Simulation summary

Compound	Symmetry	Functional	DOS at the Fermi level [per eV per atom]
Cs$_{2}$Se$_{2}$Cl	C2/m	r2SCAN+rVV10	0.018
Mg3Hf2Zr2	Cmmm	DFT (r2SCAN)	0.40
Er$_{5}$Si$_{3}$C	P6$_{3}$/mcm	DFT (r2SCAN)	0.68
Ag$_{3}$Zn$_{4}$	Immm	DFT (r2SCAN)	0.22
SrW2Si2C	P4/mmm	DFT (r2SCAN)	0.44
Mg$_{12}$ZnIn$_{3}$	P4/mmm	DFT (r2SCAN)	0.35
2H-Ce$_{2}$Ni$_{7}$	-	DFT (r2SCAN)	1.12
La$_{5}$ZnTe$_{4}$	I4/m	r2SCAN+rVV10	0.49
Ti$_{6}$GaAl	P$\bar{6}$m2	DFT (r2SCAN)	0.38
Ca5Sn3H	I4/mcm	DFT (r2SCAN)	0.64
YSc$_{2}$MgZn$_{4}$	R$\bar{3}$m	DFT (r2SCAN)	0.65
NiFeSe$_{2}$	P$\bar{4}$m2	r2SCAN+rVV10	0.70
CaCoC$_{2}$	Cc	DFT (r2SCAN)	0.066
TiZn$_{6}$Al	Cmmm	DFT (r2SCAN)	0.28
ScMg$_{5}$Pt$_{6}$	Cmmm	DFT (r2SCAN)	0.23
Y3RuIn3Ge2	P-62m	DFT (r2SCAN)	0.28